Crystal & Space group & System & Functional & Result \\
\hline
Bi1 F1 Sr1 Zn1 & P4/nmm, No. 129 & biaxially strained by +1% in the (001) plane & Hartree-Fock & elastic strain energy 1.739 meV atom⁻¹; direction-averaged in-plane stress σip (positive for tension) 1.022 GPa \\
Rb3SeO4F & I4/mcm & on the lattice of K3SeO4F & HSE & average nearest-neighbor distance 2.131 Å; average distance from the Rb site to its first coordination shell 2.895 Å \\
Sc5Sb4Te & I4/m & - & r²SCAN & cell parameter a 9.299 Å; unit-cell parameter c 5.883 Å; mass per unit volume 5.480 g/cc; average nearest-neighbor distance 2.909 Å \\
MgZr3Ir2NiGa2 & Amm2 & - & HSE & atomic volume 17 Å³ per atom \\
Lu1 P5 Y4 & I4/m, No. 87 & biaxially strained by +2% in the (001) plane & HSE & theoretical Eg 0.0 eV \\
Zr3Ta3In2 & I4mm & - & GGA-PBEsol & DOS within ~0.2 eV of EF 0.781 states/eV per atom; G_VRH 54.14 GPa; E_Hill 142.5 GPa; elastic stiffness constant C11 228.8 GPa; elastic stiffness constant C12 74.57 GPa; elastic stiffness constant C13 104.2 GPa \\
Se4 V1 Zn2 & I4̄, No. 82 & biaxially strained by +2.4% in the (001) plane & PBEsol+DMFT & theoretical Eg 0.0 eV \\
Ag5 Pd4 & Immm, No. 71 & biaxially strained by +3% in the (100) plane, cell otherwise fixed & GGA-PBEsol & DOS within ~0.2 eV of EF 0.504 states/eV per atom; elastic strain energy 27.44 meV atom⁻¹; direction-averaged in-plane stress σip (positive for tension) 8.539 GPa \\